{"formula": "LiYS2", "sg": "R-3m", "xc": "DFT (r2SCAN)", "calculated Kane energy at the minimum direct band gap [eV]": 2.25}
{"formula": "KCuSe", "sg": "P6_3/mmc", "xc": "r²SCAN+rVV10", "calculated Kane energy at the minimum direct band gap [eV]": 3.73}
{"formula": "RbPd2Se3", "sg": "R-3m", "xc": "DFT (r2SCAN)", "calculated Kane energy at the minimum direct band gap [eV]": 0.44}
{"formula": "SrGaSbO", "sg": "P6_3mc", "xc": "DFT (r2SCAN)", "calculated Kane energy at the minimum direct band gap [eV]": 6.17, "calculated optical absorption edge minus bandgap [eV]": 0.34}